Calculated properties

compound & symmetry & functional & result \\
\hline
Mg3Sn2Te5 & C2/m & M11 & computed minimum direct band gap 5.083 eV \\
BaHfAs2O8 & C2/m & DD-r2SCANH & computed minimum direct band gap 8.030 eV \\
HgPdTl₂Br₆ & C2/m & DFT-LDA & computed minimum direct band gap 1.290 eV \\
Mg3HgSe2Te2 & P3m1 & HSE12 & computed minimum direct band gap 1.720 eV; hole conductivity effective mass (directional harmonic mean) 0.301 m_0 \\
ordered Mg₀.₆Zn₀.₄O & R3̄m & GW (G0W0@r2SCAN) & computed minimum direct band gap 5.283 eV \\
Sn2Pt2S6TeSe & Cm & PBEsol0 & computed minimum direct band gap 2.306 eV \\
Lu₃LaN₂Se₂F₂ & Cm & WC & computed minimum direct band gap 1.781 eV \\
Pb₂MgSSe₂ & Cmc2₁ & HISS & computed minimum direct band gap 1.942 eV; hole conductivity effective mass (directional harmonic mean) 0.286 m_0 \\